Ga2AlAsSb2 (P3m1), (11-20) surface, 8.5 Å film
functional: r2SCAN
surface formation energy: 0.6 J/m2

Pd3Bi2Se2 (#12)
functional: RPBE
density of states N(E) averaged over approximately EF ± 0.4 eV: 0.363 states/eV per atom

Nb2Mo3W (P3m1)
functional: PBE
mean atomic volume: 16 Å³ per atom

Ga4Se3S (P3m1), Hg substituting for Ga (site 2 of 4), 1 in 16
functional: PBE+D3(BJ)
remark: doubtful: the moment doesn't fit the electron count, so bands are partly filled on this k-mesh
computed width of the largest electronic gap close to EF: 0.677 eV
computed HOMO-LUMO gap: 0.000 eV

Mo4Se5S3 (#8), 2D sheet, 2 monolayers
functional: r2SCAN
remark: doubtful
conduction band minimum below the vacuum level: 4.0 eV

Zr4CN3 (#12)
functional: PBEsol
remark: without LO-TO splitting
highest-frequency Γ mode without LO–TO splitting: 598 1/cm

TiCrC2 (#166), neutral interstitial C, 28 atoms per supercell, pure elements as reference
functional: WC
remark: doubtful: it includes the strain energy of another functional's geometry
defect formation enthalpy ΔHf: 3.6 eV

ZrTiSi2 (P21/m)
functional: PBEsol
density of states N(E) averaged over approximately EF ± 0.2 eV: 0.291 states/eV per atom

WSSe (#187)
functional: PBE+D3(BJ)
a: 3.215 angstrom
cell parameter along the c axis: 24.94 angstrom

Mg4Cr4P4Br3Cl (#44)
functional: PBEsol
computed energy band gap: 0.0 eV

CuO (#186), (10-10) slab, slab thickness = 5.4 Å
functional: LDA
E_vac − EF: 6.0 eV
expt.: CuO (C2/c): work function 5.34 eV (photoemission)

YNbO4 (#13)
functional: PBE
computed width of the largest electronic gap close to EF: 3.439 eV
computed HOMO-LUMO gap: 3.439 eV
expt.: YNbO4 (C2/c): band gap 4.1 eV